{"formula": "PbSn", "sg": "I-4m2", "xc": "DFT-PBE", "lowest q = 0 optical phonon frequency ν_opt (minus sign if imaginary) [cm^-1]": 25.54}
{"formula": "Al2PAs", "sg": "P3m1", "xc": "PET-OMAD-S+D3(BJ) (machine-learned potential)", "lowest q = 0 optical phonon frequency ν_opt (minus sign if imaginary) [cm^-1]": 74.39}
{"formula": "AuPd2", "sg": "Immm", "case": "[100]–[010] shear strain: +6.75%", "xc": "EAM (force field)", "lowest q = 0 optical phonon frequency ν_opt (minus sign if imaginary) [cm^-1]": 81.00}
{"formula": "GaYN2", "sg": "I41/amd", "xc": "DFT-PBEsol", "lowest q = 0 optical phonon frequency ν_opt (minus sign if imaginary) [cm^-1]": -239.9}
{"formula": "YbNaSe2", "sg": "R-3m", "case": "-3% axial strain along [1-100] at fixed cross-section", "xc": "DFT-PBE", "lowest q = 0 optical phonon frequency ν_opt (minus sign if imaginary) [cm^-1]": 104.7}
{"formula": "Sb2Se8I", "sg": "I422", "xc": "PET-MAD-S 1.6 (machine-learned potential)", "lowest q = 0 optical phonon frequency ν_opt (minus sign if imaginary) [cm^-1]": -82.73}
{"formula": "Al2NiRu", "sg": "P4/mmm", "case": "-1% [100] uniaxial strain", "xc": "DFT-PBEsol", "lowest q = 0 optical phonon frequency ν_opt (minus sign if imaginary) [cm^-1]": 168.4}
{"formula": "GaB7N4P4", "sg": "Pmm2", "xc": "GFN1-xTB (tight binding)", "lowest q = 0 optical phonon frequency ν_opt (minus sign if imaginary) [cm^-1]": -251.3}
{"formula": "SnAuCuAg", "sg": "F-43m", "xc": "MACE-MPA-0 (machine-learned potential)", "lowest q = 0 optical phonon frequency ν_opt (minus sign if imaginary) [cm^-1]": 78.93}
{"formula": "TaTiB2", "sg": "R-3m", "xc": "MACE-MPA-0 (machine-learned potential)", "lowest q = 0 optical phonon frequency ν_opt (minus sign if imaginary) [cm^-1]": 205.9}
{"formula": "CaCNSb", "sg": "R3m", "case": "1.5 GPa", "xc": "MACE-MPA-0 (machine-learned potential)", "lowest q = 0 optical phonon frequency ν_opt (minus sign if imaginary) [cm^-1]": 91.77}
{"formula": "alpha-AlLiO2", "sg": "R-3m", "xc": "MACE-MPA-0 (machine-learned potential)", "lowest q = 0 optical phonon frequency ν_opt (minus sign if imaginary) [cm^-1]": 247.8}
{"formula": "TaNbP2", "sg": "P-6m2", "xc": "DFT-PBE", "lowest q = 0 optical phonon frequency ν_opt (minus sign if imaginary) [cm^-1]": 183.0}
{"formula": "Ge3Sn", "sg": "Cmmm", "xc": "DFT-PBEsol", "lowest q = 0 optical phonon frequency ν_opt (minus sign if imaginary) [cm^-1]": 45.24}
{"formula": "Pd3Si2", "sg": "P-6m2", "xc": "PET-OMat-S (machine-learned potential)", "lowest q = 0 optical phonon frequency ν_opt (minus sign if imaginary) [cm^-1]": -100.6}
{"formula": "Nb2V4N3", "sg": "C2/m", "xc": "MACE-MPA-0 (machine-learned potential)", "lowest q = 0 optical phonon frequency ν_opt (minus sign if imaginary) [cm^-1]": 115.3}
{"formula": "2H-GaAgO2", "xc": "PET-MAD-S 1.6+D3(BJ) (machine-learned potential)", "lowest q = 0 optical phonon frequency ν_opt (minus sign if imaginary) [cm^-1]": 30.97}
{"formula": "ScInN2", "sg": "C2/m", "xc": "DFT-PBEsol", "lowest q = 0 optical phonon frequency ν_opt (minus sign if imaginary) [cm^-1]": 124.3, "average high-frequency dielectric constant": 9.572, "zero-frequency electronic refractive index (directional average)": 3.094}
{"formula": "zincblende InP", "case": "+1.6% [001] uniaxial strain", "xc": "DFT-PBEsol", "lowest q = 0 optical phonon frequency ν_opt (minus sign if imaginary) [cm^-1]": 293.4}
{"formula": "Ga", "sg": "Cmce", "case": "+2% uniaxial strain along [010]", "xc": "DFT-PBEsol", "lowest q = 0 optical phonon frequency ν_opt (minus sign if imaginary) [cm^-1]": 69.37}
{"formula": "AlInCdO4", "sg": "R3m", "case": "+1.5% isotropic strain within the (0001) plane", "xc": "DFT-PBEsol", "lowest q = 0 optical phonon frequency ν_opt (minus sign if imaginary) [cm^-1]": 69.94}
{"formula": "zincblende CdTe", "case": "-3% [111] uniaxial strain", "xc": "DFT-PBE", "lowest q = 0 optical phonon frequency ν_opt (minus sign if imaginary) [cm^-1]": 132.0}
{"formula": "ZnAu2", "sg": "Fd-3m", "xc": "DFT (LDA)", "lowest q = 0 optical phonon frequency ν_opt (minus sign if imaginary) [cm^-1]": -74.84}
{"formula": "Zn2MgCdSe4", "sg": "P-42m", "case": "+2.4% isotropic strain within the (110) plane", "xc": "DFT-PBE", "lowest q = 0 optical phonon frequency ν_opt (minus sign if imaginary) [cm^-1]": 57.70}